Calculated properties

| compound | symmetry | case | theory | remark | result |
|---|---|---|---|---|---|
| the gas-phase reaction Ti(NMe2)4 → Ti(NMe2)3 + NMe2 | - | - | ωB97M(2)//PBE0-D3(BJ) | not checked against measurements | bond dissociation enthalpy (BDE) at 298 K 342.7 kJ mol⁻¹ |
| bare monoclinic-phase HfO2 (001) substrate | - | O atom (in C5H7O2; bonded to C, and to Hf of the surface; accepting an H bond from O) of reacted acetylacetone (enol) (split into C5H7O2 (on Hf) and H (on O)), adsorption density 0.95 nm⁻² | r2SCAN on r2SCAN+rVV10 geometries | the surface is metastable, as it has a lower form; other products may be lower | Bader charge on O in the ground state -1.26 e; Bader charge on O in the core-hole state, including the charge of the hole -0.75 e; adsorbate's uptake of Bader electrons in response to core ionisation (overstates the charge transfer) 0.20 |
| reaction Ru(cymene)(chd)* + O* → Ru(cymene)* + cyclo[CH(O)CH2CH2CHCHCH]* on Ru(0001) | - | chd: 1,3-cyclohexadiene, cymene: p-cymene | harmonic transition-state theory on r2SCAN+rVV10//rev-vdW-DF2 | the same calculation in rev-vdW-DF2 missed its lab check on barriers; the path may rise further; the barrier may be too low, as DFT didn't follow the whole path; only an estimate, as no saddle converged | log₁₀(k1/s⁻¹), forward step, per site with θ = 1 for each adsorbed reactant, T = 200 °C -20.0; log₁₀(k1/s⁻¹), forward step, per site with θ = 1 for each adsorbed reactant, T = 300 °C -13.9; log₁₀(k1/s⁻¹), forward step, per site with θ = 1 for each adsorbed reactant, T = 400 °C -9.6; log10 kb (s⁻¹ per site, unit coverages) at 300 °C -27.6 |
| amorphous Ga-Zn-O with Ga:Zn = 5:1 | - | Ga atom (bonded to 5 O; 3.17 Å from the defect) at interstitial H (charge -1; as a hydroxyl; nearest metals Ga at 2.3 Å, Zn at 2.8 Å, Ga at 3.0 Å, Ga at 3.1 Å and Ga at 3.1 Å) | LAK on r2SCAN geometries | such values missed their lab check; a learned potential made the glass; metals trap two of the electrons, and in HSE06 such forms are almost never as stable as charge +1 | nuclear quadrupole coupling constant C_Q of ⁷¹Ga 19.9 MHz |
| Co/Si-terminated CoSi(100) with adsorbed CHCC | - | - | rev-vdW-DF2 | - | net adsorbate charge (Bader partitioning of the electron density) -2.22 e; work function change upon adsorption at one adsorbate per 1.17 nm² -0.14 eV; highest adsorbate normal-mode frequency (harmonic approximation) 3038 cm⁻¹ |
| gas-phase ion-pair formation e⁻ + CH2=CMeCOOMe → CH3OC(O)CCH2⁺ (rearranged) + CH3⁻ + e⁻ | - | parent molecule: methyl methacrylate | CCSD(T)//ωB97X-D3(BJ) | not checked against measurements | thermochemical threshold at 0 K 12.47 eV |
| (OH + H)/GaN(10-10) (1 OH per top Ga site, 1 H per top N site) | - | etch step *Ga + *OH + HF(g) → *Ga-F + H2O(g) (HF turning OH into H2O), computational cell spanning 0.99 nm² in the surface plane | r2SCAN+rVV10 | - | highest occupied level of the slab relative to the vacuum level before reaction -6.52 eV; E_LUMO − E_vac of the slab before reaction -3.64 eV; Δμ⊥ per cell (initial surface → TS, outward positive) 0.04 e Å |
| diamond-cubic germanium | - | vanadium interstitial, ground-state configuration along the migration path | HSE | a doubtful electronic state; the same calculation in r2SCAN missed its lab check | relaxation volume at charge +1, Fermi level at the top of the valence band 12.3 Å^3; relaxation volume (charge state +1, electron reservoir at the CBM) 20.4 Å^3 |
| low-density amorphous structure of InGaZnO4 at 5.53 grams per cubic centimetre | - | O atom (bonded to 1 In, 1 Ga and 1 Zn at 1.78 to 2.15 Å), defect-free, melt-quenched sample 4 | LAK on r2SCAN geometries | such values missed their lab check; a learned potential made the glass | ¹⁷O quadrupole coupling C_Q (eQV_zz/h) 4.97 MHz |
| α-cristobalite SiO2(101) with 4.9 single silanols per nm² | - | reaction O-Zr(C5H5)(NMe2)2* + NH3 → O-Zr(C5H5)(NH2)(NMe2)* + HNMe2 (co-reactant's ligand exchange; following O-H* + ZrCp(NMe2)3 → O-Zr(C5H5)(NMe2)2* + HNMe2; the grafted Zr is bonded to one O of the surface), 1.63 nm² cell | HSE06-D3(BJ)//r2SCAN+rVV10 | not checked against measurements; other bonds change too | reaction energy ΔE, separated reactants → separated products 0.18 eV; reaction energy from separated reactants to adsorbed products, before desorption -0.35 eV; E_des of the gaseous product 0.53 eV |
| gas-phase dissociation AlMe2(CH2Ph) → AlMe(CH2Ph) + CH3 | - | - | B2GP-PLYP-D3(BJ)//ωB97X-D3(BJ) | not checked against measurements | bond dissociation energy (BDE) at 0 K 3.46 eV |
| H interstitial near the m-HfO2(001)/a-SiO2 interface | - | 0.5 Å from interface 1 in a-SiO2, bonded to 1 O for q = +1 and to 2 Hf for q = -1 | r²SCAN | one site in one model; its depth differs with its charge; the same calculation in HSE06 missed its lab check | E(+1/-1) − Ev, m-HfO2 3.47 eV |
| monoclinic zirconium dioxide | - | calcium on the zirconium site, μ_tot(q = -1) = 1 μB, μ_tot(q = -2) = 0 μB | HISS | one charge is never the lowest (negative U); such barriers missed their lab check, and real ones can be far lower | classical electron trapping barrier from configuration-coordinate potential energy curves, defect charge -1 before capture 2.00 eV |
| CuAu-ordered Ga0.5Al0.5As | No. 115 | copper on the aluminum site, alloy with an ordered atomic arrangement | HSE | may be too deep; less sure for a partly filled d or f shell; this method missed its lab check | (0/-1) defect level above the top of the valence band 0.13 eV; (0/-1) defect level below the bottom of the conduction band 1.72 eV; (-1/-2) defect level above the top of the valence band 1.00 eV; (-1/-2) defect level below the bottom of the conduction band 0.84 eV |
| gas-phase EI fragmentation pathway Pt(CO)2(PF3) + e⁻ → [Pt(CO)2]⁺ + PF3 + 2e⁻ | - | - | ωB97M-V//ωB97X-D3(BJ) | not checked against measurements; far from the other functionals | thermochemical threshold at 0 K 9.76 eV |
| bare Cu(100) | - | ordered monolayer of the phosphonic acid C12H27O3P (R-PO(OH)2 → RPO3* + H2, R = dodecyl) | BEEF-vdW on rev-vdW-DF2 geometries | not checked against measurements; a small difference, which magnifies errors | incremental reaction energy per added molecule (3.94 → 4.51 nm⁻², negative if exothermic) 1.2 eV; incremental reaction energy per added molecule (4.51 → 5.26 nm⁻², negative if exothermic) 5.6 eV |